Simulation summary

Within optPBE-vdW, Zr12In2BiSb (Fm-3, No. 202) (remark: doubtful: it includes the strain energy of another functional's geometry) is found to have an excess enthalpy over a mechanical mixture of Pm-3 Zr6InBi and Pm-3 Zr6InSb of -5.718 meV/atom.